Computed values

Calculations on α-WSnO4 (+2.4% shear, axes [010] and [001]) with MACE-MPA-0+D3(BJ) (machine-learned potential) yield an energy relative to the unstrained cell of 1.025 meV/atom and a shear stress of 0.964 GPa.

Calculations on InGaPAs [Cm] (+3% uniaxial strain along [001]) with DFT-r2SCAN yield an energy relative to the unstrained cell of 6.693 meV/atom and a uniaxial stress, positive in tension of 2.978 GPa.

With DFT-PBEsol, we obtain for CeCoGeH [No. 129] ((110) biaxial strain, ε = -1.6%) an energy relative to the unstrained cell of 5.400 meV/atom and a mean in-plane stress, positive in tension of -3.598 GPa.

With PET-OMat-S (machine-learned potential), we obtain for Fe4CoNi2 [No. 42] (+3% equibiaxial strain in (001), other strain components zero) an energy relative to the unstrained cell of 23.53 meV/atom and a mean in-plane stress, positive in tension of 10.51 GPa.

With PET-OMat-S (machine-learned potential), we obtain for Pb5STe4 [R-3m] (+1.5% biaxial strain in the (11-20) plane) an energy relative to the unstrained cell of 3.055 meV/atom and a mean in-plane stress, positive in tension of 0.924 GPa.

With DFT (LDA), we obtain for 2H-GaAs ((11-20) biaxial strain, ε = +1.5%) an energy relative to the unstrained cell of 4.892 meV/atom and a mean in-plane stress, positive in tension of 2.282 GPa.

Calculations on UCoGa [No. 189] (+2.4% equibiaxial strain in (0001), other strain components zero) with MACE-MPA-0 (machine-learned potential) yield an energy relative to the unstrained cell of 14.27 meV/atom and a mean in-plane stress, positive in tension of 5.495 GPa.

Calculations on pyrite-type PbO2 (ε_[111] = +2%, uniaxial) with DFT (LDA) yield an energy relative to the unstrained cell of 2.810 meV/atom and a uniaxial stress, positive in tension of 3.823 GPa.

With DFT-PBEsol, we obtain for alpha-PbO2-type SnO2 [Pbcn] (-4.5% biaxial strain in the (100) plane) (remark: doubtful: two programs disagree under PBEsol) an energy relative to the unstrained cell of 35.20 meV/atom.

Calculations on VPd3 [No. 194] ((0001) biaxial strain, ε = +1.5%) with SevenNet-0 (machine-learned potential) yield an energy relative to the unstrained cell of 4.890 meV/atom and a mean in-plane stress, positive in tension of 3.409 GPa.

With SOGGA, we obtain for ordered Hg0.75Zn0.25Se [No. 38] ((100) biaxial strain, ε = +1.5%) an energy relative to the unstrained cell of 3.057 meV/atom and a mean in-plane stress, positive in tension of 1.250 GPa.

With MACE-MPA-0 (machine-learned potential), we obtain for La2HfRh4Ge3 [P-4m2] (+2% biaxial strain in the (100) plane, other dimensions held) an energy relative to the unstrained cell of 12.03 meV/atom and a mean in-plane stress, positive in tension of 4.676 GPa.

With DFT-PBEsol, we obtain for Ga5Al2P3Sb4 [No. 160] (+3% equibiaxial strain in (0001), other strain components zero) an energy relative to the unstrained cell of 19.13 meV/atom and a mean in-plane stress, positive in tension of 3.933 GPa.

With PET-MAD-S 1.6 (machine-learned potential), we obtain for Zr3W3C5 [No. 8] ((001) biaxial strain, ε = +2%) an energy relative to the unstrained cell of 11.19 meV/atom and a mean in-plane stress, positive in tension of 6.955 GPa.

With GFN1-xTB (tight binding), we obtain for TaNb11 [Immm] (+1% biaxial strain in the (010) plane) an energy relative to the unstrained cell of 2.099 meV/atom and a mean in-plane stress, positive in tension of 1.512 GPa.

Calculations on CoPtCu5 [No. 160] ((0001) biaxial strain, ε = -2.4%) with EAM (force field) yield an energy relative to the unstrained cell of 13.21 meV/atom and a mean in-plane stress, positive in tension of -7.926 GPa.